Calculated properties

monoclinic In4SiS4 (space group Cc, #9), +2% uniaxial strain along [010], other dimensions held by GW (G0W0 from PBEsol) -> computed band gap Eg 0.96 eV
trigonal Sb2NaTe4 (space group P3m1, #156) by rev-vdW-DF2 -> electronic DOS in a window of about ±0.2 eV centered on the Fermi energy 0.458 states/eV per atom
CO2-III, -1.2% uniaxial strain along [100] by PBEsol+D3 -> directionally averaged hole effective mass (harmonic mean) 2.529 mₑ
BaMnBi2O8 (space group C2/m) by MGGAC -> net magnetization 0.25 μB/atom
trigonal Gd2CN2O2 (space group P-3m1, #164), +1.5% biaxial strain in the (0001) plane by PBEsol+U -> net magnetization 2.00 μB/atom
tetragonal MnFe5Pt2 (space group I4/mmm, #139) by GGA-PBEsol -> theoretical density 11.96 g/cm3, mean distance to the closest neighbouring atom 2.555 angstrom, unit-cell edge length a 5.110 angstrom, unit-cell parameter c 7.705 angstrom, ⟨d⟩ from the Pt site to its 8 NNs 2.598 angstrom
tetragonal Ti2MnRh2CuGa2 (space group P-4m2, #115) by PET-OMat-S (machine-learned potential) -> lowest zone-center optical phonon frequency (negative if imaginary) 104.7 cm⁻¹
Ga5N4Sb (space group R3m) by PET-MAD-S 1.6 (machine-learned potential) -> elastic stiffness constant C44 12.05 GPa, νH 0.324
cubic LiMgPtBi (space group F-43m, #216) by MACE-MPA-0 (machine-learned potential) -> elastic stiffness constant C11 64.94 GPa, elastic stiffness constant C12 64.91 GPa, elastic stiffness constant C44 24.45 GPa
orthorhombic HfTiO4 (space group Cmmm, #65) by BEEF-vdW -> elastic Debye temperature θD 575.4 K
orthorhombic Pt3Ir2Al (space group Cmmm, #65) by GGA-PBEsol (remark: without LO-TO splitting) -> maximum zone-center phonon frequency (no LO-TO splitting) 310 cm⁻¹
orthorhombic Hf5Si (space group Cmmm, #65), at 5 GPa by r2SCAN meta-GGA -> computed band gap Eg 0.00 eV